First-principles data

compound, case, method, remark, ¹³⁹La Fermi contact hyperfine coupling [MHz], b(¹³⁹La) (A∥ = a_iso + 2b) [MHz]
A-type La2O3, "V_La defect, charge -2, spin 1/2, about Cs symmetry, nucleus: La with 7 O at 2.33 to 2.78 Å, 2.78 Å from the atom with the most spin", HSE06, this charge is never the stable one; the state is in doubt; the isotropic part lacks core polarization, -1.17, 4.54